[scalar-relativistic Hartree-Fock] pair of neutral Ga and Ta atoms in vacuum, lowest electronic state found, relative to the separated-atom limit (remark: not checked against measurements; lacks spin-orbit coupling, which matters here): interaction energy (1 Å apart) = 171.4 eV, interaction energy (1.1 Å apart) = 109.8 eV, interaction energy (1.2 Å apart) = 71.55 eV, interaction energy (1.3 Å apart) = 47.32 eV, interaction energy (1.4 Å apart) = 31.61 eV, interaction energy (1.5 Å apart) = 21.39 eV
[ωB97M-V//r2SCAN+rVV10] amorphous Si3N4 with 4.3 NH2 and 4.3 NH per 100 Å² of surface, (cyclopentadienyl)trimethoxohafnium adsorbed on a full inhibitor layer of acetylacetone (enol) (bound by Hacac + NH2* → C5H7O2* + NH3; 3.4 per nm²), less one molecule per cell,, lateral cell area: 1.16 nm² (remark: not checked against measurements; one patch of a glass that a learned potential made; the slab has a lower form): molecular adsorption energy (negative if bound) = -0.84 eV